Crystal; Symmetry; System; Functional; Remark; Result
Cd2K2STeSe; Cm; -; r²SCAN; doubtful; m_h* (harmonic average over directions) 0.571 mₑ
CoCuO2; P-1; on the lattice of CuMnO2; vdW-DF-cx; -; computed VBM–CBM gap 0.00 eV
BaCa2NP; P4/mmm; at 3 GPa; TPSS; -; V/N 23.6 A^3/atom
NbMoAs3; C2/m; -; r²SCAN; -; near-Fermi-level density of states (DOS, window half-width ≈ 0.2 eV) 0.428 states/eV per atom